At the RPBE//rev-vdW-DF2 level, the reaction Pt(acac)2(g) + 6/5 (CH3)2NNH2(g) → Pt(s) + 6/5 CH3NCH2(g) + 12/5 C2H2(g) + 6/5 HCN(g) + 4 CO(g) + 29/5 H2(g) (acac: acetylacetonate) (remark: this method missed its lab check, putting depositions too far uphill) shows a reaction energy from total electronic energies of 11.13 eV, a Gibbs reaction energy at 200 °C, all gases at 1 bar each of 0.53 eV, a Gibbs reaction energy at 300 °C, all gases at 1 bar each of -1.28 eV and a Gibbs reaction energy at 400 °C, all gases at 1 bar each of -3.10 eV. According to harmonic transition-state theory on rev-vdW-DF2, the reaction Al(EtCp)Cl* → Al(EtCp)* + Cl* on Al/Ir-terminated IrAl(110) (remark: this method missed its lab check on barriers; an adsorbate's ring lies on the surface, and has nearly left its metal) has a log10(kf/s⁻¹) at 200 °C of -0.6, a log10(kf/s⁻¹) at 300 °C of 1.5 and a log10(kf/s⁻¹) at 400 °C of 3.1. At the r²SCAN level, wurtzite-type AlN with magnesium substituted on 16.7% and silicon on 16.7% of the cation sites ((0001) film at 0% biaxial strain, one quasi-random Al32Mg8Si8N48 cell, uniform polarization reversal through the layered hexagonal structure) (remark: the same calculation in r2SCAN+rVV10 missed its lab check; real films switch at far lower fields) shows a forward-switching intrinsic Ec, from the steepest gradient of the energy–polarization path of 39.3 MV/cm and an intrinsic coercive field from the maximum slope of the switching path, backward of 39.4 MV/cm. At the GGA-PBEsol level, a (001) superlattice of perovskite BaTiO3 and BaSnO3 (3 and 1 cation planes in turn, stress-free, space group Amm2) (remark: not checked against measurements) shows an ω_min of the optical phonons at Γ (40-atom cell, nonanalytic term excluded) of 30 cm^-1 and an ω_max(Γ) (optical modes, 40-atom cell, no LO-TO splitting) of 780 cm^-1.